Simulation summary

We ran CCSD(T)//ωB97X-D3(BJ) on the gas-phase ion-pair formation e⁻ + InMe(SMe) → In(SMe)⁺ + CH3⁻ + e⁻ (remark: not checked against measurements) and found that its thermodynamic energy threshold E_thr at 0 K is 8.67 eV.
We ran HISS on one added water molecule (whole or as two hydroxyls) in amorphous Ga-Zn oxide (Ga:Zn = 2:1) (at a site beside a void where it rests at charge 0 as two hydroxyls, with O bonded to Zn at 1.99 Å, Zn at 2.00 Å, Zn at 2.18 Å, and O bonded to Zn at 2.01 Å, Zn at 2.04 Å, Ga at 2.12 Å, Fermi level at the conduction band minimum, against water vapour) (remark: a learned potential made the glass; not checked against measurements, and a related check on crystals missed; without dispersion; one site in one model) and found that its formation energy in charge state 0 is -1.53 eV.
We ran PBEsol on r2SCAN geometries on the intrinsic stacking fault on (111) in a random fcc Ir0.5Rh0.5 alloy (without segregation) (remark: the same calculation in r2SCAN missed its lab check) and found that its fault energy per unit area is 294 mJ/m².
We ran HSE06 on the point defect Hf_In in monoclinic InGaZnO₄ in P2/m (cation-ordered supercell, global-minimum configuration found per charge state) (remark: not checked against measurements) and found that its relaxation volume (charge state +1, electron reservoir at the VBM) is 0.5 Å3, its relaxation volume in charge state +1 with the Fermi level at the conduction band minimum is 4.2 Å3, its dE_f/dε_∥ ((001) biaxial strain, tension positive, charge state +1, EF = E_VBM) is 56 meV/% and its strain derivative of the defect formation energy under uniaxial tension along [100], charge state +1, Fermi level at the VBM is 2 meV/%.